| Crystal | Space group | Functional | Result |
|---|---|---|---|
| cubic EuCu$_{3}$O$_{4}$ | Pm-3n, no. 223 | r2SCAN+U, quasi-harmonic to first order | mean linear thermal expansion at 300 K by r2SCAN+U 9.6 10⁻⁶/K; mean linear thermal expansion from 300 to 1000 K by r2SCAN+U 11.0 10⁻⁶/K; mean Grüneisen parameter at 300 K by r2SCAN+U 1.48; thermal pressure coefficient at 300 K by r2SCAN+U 4.61 MPa/K |
| monoclinic Ni$_{2}$IO$_{6}$ | C2, no. 5 | r2SCAN+U, quasi-harmonic to first order | mean linear thermal expansion at 300 K by r2SCAN+U 8.8 10⁻⁶/K; mean linear thermal expansion from 300 to 1000 K by r2SCAN+U 10.4 10⁻⁶/K; mean Grüneisen parameter at 300 K by r2SCAN+U 1.24; thermal pressure coefficient at 300 K by r2SCAN+U 3.51 MPa/K |
| monoclinic Mg$_{2}$NiO$_{3}$ | C2/m, no. 12 | r2SCAN+U, quasi-harmonic to first order | mean linear thermal expansion at 300 K by r2SCAN+U 10.4 10⁻⁶/K; mean linear thermal expansion from 300 to 1000 K by r2SCAN+U 12.5 10⁻⁶/K; mean Grüneisen parameter at 300 K by r2SCAN+U 1.61; thermal pressure coefficient at 300 K by r2SCAN+U 5.45 MPa/K |
| orthorhombic CaTi$_{2}$O$_{4}$ | Cmcm, no. 63 | r2SCAN+U, quasi-harmonic to first order | mean linear thermal expansion at 300 K by r2SCAN+U 8.1 10⁻⁶/K; mean linear thermal expansion from 300 to 1000 K by r2SCAN+U 9.6 10⁻⁶/K; mean Grüneisen parameter at 300 K by r2SCAN+U 1.44; thermal pressure coefficient at 300 K by r2SCAN+U 4.16 MPa/K |
| trigonal NiAsO$_{3}$ | P-31m, no. 162 | r2SCAN+U, quasi-harmonic to first order | mean linear thermal expansion at 300 K by r2SCAN+U 6.4 10⁻⁶/K; mean linear thermal expansion from 300 to 1000 K by r2SCAN+U 7.8 10⁻⁶/K; mean Grüneisen parameter at 300 K by r2SCAN+U 0.77; thermal pressure coefficient at 300 K by r2SCAN+U 1.88 MPa/K |
| trigonal PbMn$_{2}$O$_{6}$ | P-31m, no. 162 | r2SCAN+U, quasi-harmonic to first order | mean linear thermal expansion at 300 K by r2SCAN+U 6.1 10⁻⁶/K; mean linear thermal expansion from 300 to 1000 K by r2SCAN+U 7.8 10⁻⁶/K; mean Grüneisen parameter at 300 K by r2SCAN+U 1.16; thermal pressure coefficient at 300 K by r2SCAN+U 3.23 MPa/K |
| PbNiF6 | R-3 | r2SCAN+U, quasi-harmonic to first order | mean linear thermal expansion at 300 K by r2SCAN+U 21.7 10⁻⁶/K; mean Grüneisen parameter at 300 K by r2SCAN+U 0.62; thermal pressure coefficient at 300 K by r2SCAN+U 1.61 MPa/K; thermal expansion along a at 300 K by r2SCAN+U 32.1 10⁻⁶/K; thermal expansion along b at 300 K by r2SCAN+U 32.1 10⁻⁶/K; thermal expansion along c at 300 K by r2SCAN+U 0.9 10⁻⁶/K |
| rhombohedral Na$_{4}$Cu$_{3}$FeO$_{8}$ | R-3m, no. 166 | r2SCAN+U, quasi-harmonic to first order | mean linear thermal expansion at 300 K by r2SCAN+U 14.1 10⁻⁶/K; mean linear thermal expansion from 300 to 1000 K by r2SCAN+U 16.1 10⁻⁶/K; mean Grüneisen parameter at 300 K by r2SCAN+U 1.55; thermal pressure coefficient at 300 K by r2SCAN+U 5.06 MPa/K |
| orthorhombic CuNi$_{3}$O$_{4}$ | Cmmm, no. 65 | r2SCAN+U, quasi-harmonic to first order | mean linear thermal expansion at 300 K by r2SCAN+U 10.2 10⁻⁶/K; mean linear thermal expansion from 300 to 1000 K by r2SCAN+U 11.7 10⁻⁶/K; mean Grüneisen parameter at 300 K by r2SCAN+U 1.57; thermal pressure coefficient at 300 K by r2SCAN+U 5.71 MPa/K |
| NiWO4 | P2/c | r2SCAN+U, quasi-harmonic to first order | mean linear thermal expansion at 300 K by r2SCAN+U 6.9 10⁻⁶/K; mean linear thermal expansion from 300 to 1000 K by r2SCAN+U 8.2 10⁻⁶/K; mean Grüneisen parameter at 300 K by r2SCAN+U 1.24; thermal pressure coefficient at 300 K by r2SCAN+U 3.50 MPa/K |
| Li2NiO2 | P-3m1 | r2SCAN+U, quasi-harmonic to first order | mean linear thermal expansion at 300 K by r2SCAN+U 14.8 10⁻⁶/K; mean linear thermal expansion from 300 to 1000 K by r2SCAN+U 18.1 10⁻⁶/K; mean Grüneisen parameter at 300 K by r2SCAN+U 1.468; thermal pressure coefficient at 300 K by r2SCAN+U 5.27 MPa/K |
| triclinic CaV$_{3}$O$_{8}$ | P-1, no. 2 | r2SCAN+U, quasi-harmonic to first order | mean linear thermal expansion at 300 K by r2SCAN+U 6.2 10⁻⁶/K; mean linear thermal expansion from 300 to 1000 K by r2SCAN+U 7.4 10⁻⁶/K; mean Grüneisen parameter at 300 K by r2SCAN+U 0.568; thermal pressure coefficient at 300 K by r2SCAN+U 1.36 MPa/K |
| rhombohedral Bi$_{2}$FeGaO$_{6}$ | R3, no. 146 | r2SCAN+U, quasi-harmonic to first order | mean linear thermal expansion at 300 K by r2SCAN+U 9.8 10⁻⁶/K; mean linear thermal expansion from 300 to 1000 K by r2SCAN+U 10.7 10⁻⁶/K; mean Grüneisen parameter at 300 K by r2SCAN+U 1.13; thermal pressure coefficient at 300 K by r2SCAN+U 3.09 MPa/K |
| monoclinic Ni$_{2}$Mn$_{3}$O$_{8}$ | C2/m, no. 12 | r2SCAN+U, quasi-harmonic to first order | mean linear thermal expansion at 300 K by r2SCAN+U 6.4 10⁻⁶/K; mean linear thermal expansion from 300 to 1000 K by r2SCAN+U 8.2 10⁻⁶/K; mean Grüneisen parameter at 300 K by r2SCAN+U 0.936; thermal pressure coefficient at 300 K by r2SCAN+U 2.76 MPa/K |
| triclinic CuZnW$_{2}$O$_{8}$ | P1, no. 1 | r2SCAN+U, quasi-harmonic to first order | mean linear thermal expansion at 300 K by r2SCAN+U 8.0 10⁻⁶/K; mean linear thermal expansion from 300 to 1000 K by r2SCAN+U 8.8 10⁻⁶/K; mean Grüneisen parameter at 300 K by r2SCAN+U 0.87; thermal pressure coefficient at 300 K by r2SCAN+U 2.42 MPa/K |
| monoclinic Ca$_{2}$MnTiO$_{6}$ | P2$_{1}$/c, no. 14 | r2SCAN+U, quasi-harmonic to first order | mean linear thermal expansion at 300 K by r2SCAN+U 8.9 10⁻⁶/K; mean linear thermal expansion from 300 to 1000 K by r2SCAN+U 10.6 10⁻⁶/K; mean Grüneisen parameter at 300 K by r2SCAN+U 1.71; thermal pressure coefficient at 300 K by r2SCAN+U 5.06 MPa/K |